First-principles data

We ran PBEsol on YScIn2N4 (Pmm2) and found that its bulk elastic modulus is 180 GPa.
When TiPdCuIn (F-43m) is calculated with PBEsol, the bulk elastic modulus is 150 GPa.
We ran PET-OMat-S (machine-learned potential) on MgZnSi2As4 (Pc) and found that its bulk elastic modulus is 61 GPa.
When Hf2SiO (P63/mmc) is calculated with PBEsol, the bulk elastic modulus is 178 GPa.
We ran MACE-MPA-0 (machine-learned potential) on CuGa5O8 (F-43m) and found that its bulk elastic modulus is 159 GPa.
We ran rev-vdW-DF2 on TiNbSe4 (P-3m1) and found that its bulk elastic modulus is 40 GPa.
We ran SevenNet-l3i5 (machine-learned potential) on Ta2CuAl (I4/mmm) and found that its bulk elastic modulus is 164 GPa.
When Mg2CoAl3 (P63/mmc) is calculated with PBEsol, the bulk elastic modulus is 89 GPa.
When MnCo2Ga3 (P4/mmm) is calculated with HSE06 (remark: doubtful), the bulk elastic modulus is 112 GPa.
When Sc2In2AlN5 (C2/m) is calculated with PET-OMat-S (machine-learned potential), the bulk elastic modulus is 176 GPa.
When PtAg5 (Cmmm) is calculated with EAM (force field), the bulk elastic modulus is 119 GPa.
When HfZrPtN (P-6m2) is calculated with MACE-MPA-0 (machine-learned potential), the bulk elastic modulus is 158 GPa.
When TiPd2In (Fm-3m) is calculated with rVV10, the bulk elastic modulus is 140 GPa.
When Ti4Ir3PtGe4 (P-43m) is calculated with PET-OMAD-S (machine-learned potential), the bulk elastic modulus is 157 GPa.
We ran SevenNet-0 (machine-learned potential) on Hg2SnGeAs4 (I-4) and found that its bulk elastic modulus is 47 GPa.
We ran PBEsol on CsK2YNb2O8 (P-3m1) and found that its bulk elastic modulus is 44 GPa.